crystal  symmetry  method  remark  calculated Eg [eV]
PmPaSe₄  C2/m, No. 12  DFT-HSE06  4f levels left out  1.8
TlCuPaSe₃  Cmcm, No. 63  DFT-HSE06  -  2.2
Yb₄Mg₃H₁₄  P-62m, No. 189  DFT-HSE06  -  2.4
ScCrAsO₆  P4₂nm, No. 102  DFT-HSE06  -  1.6
MnH₂Br₆  C2/c, No. 15  DFT-HSE06  -  0.8
Sr₂La₂CuMnO₈  C2/m, No. 12  DFT-HSE06  -  1.6
Na₃Ag₃As₂  R-3m, No. 166  DFT-HSE06  -  0.7
Ag3Br2Cl4  C2/m  r²SCAN+rVV10  -  0.2